Calculated properties

ordered Mg₀.₂Zn₀.₈S (R-3m) | DFT (PBEsol) | incompressibility: 94 GPa